Calculated properties

Crystal; Symmetry; Theory; Average electron effective mass [m_0]
AlNa₃P₃O₉N; P2₁3; r2SCAN meta-GGA; 0.52